Computed values

trigonal ZnH2CdO2Cl2 [P3m1, trigonal] | r²SCAN | calculated bandgap: 3.24 eV
hexagonal NbVCN [P-6m2, hexagonal] | AM05 (remark: doubtful: it includes the strain energy of another functional's geometry) | formation energy per atom: -0.75 eV/atom
tetragonal AgCu2VSe4 [P-42m, tetragonal] | HSE | calculated lowest direct band-gap energy E_dir: 1.965 eV
HfVO4 [I41md] | r²SCAN | formation energy per atom: -3.12 eV/atom
La6SnPbO4 [Cmmm] | MS-B86bl (remark: doubtful: it includes the strain energy of another functional's geometry) | formation energy per atom: -2.16 eV/atom
tetragonal IrNiPb4 [P4/mmm, tetragonal] | PET-OMat-S (machine-learned potential) | elastic stiffness coefficient c44: 5.90 GPa | Poisson's ratio (Hill): 0.403 | longitudinal sound velocity v_l (polycrystalline): 2.614 km s⁻¹ | v_t (polycrystal): 1.052 km s⁻¹ | Debye temperature from elastic wave velocities: 121.8 K
SrNaN [I4mm] | WC | cell volume per atom: 17.3 Å3/atom
orthorhombic Ga3AlPAs3 [Pmm2, orthorhombic] | GGA-PBEsol | calculated bandgap: 0.95 eV